Computed values

formula; symmetry; case; theory; computed gap between the highest occupied and lowest unoccupied levels [eV]; total magnetic moment per cell [Bohr magnetons]; maximum spin magnetic moment on a single atom [Bohr magnetons]
Ga₃AlN₃P; R3m; C_N center, 1 in 12; HISS; 1.251; 1; 0.437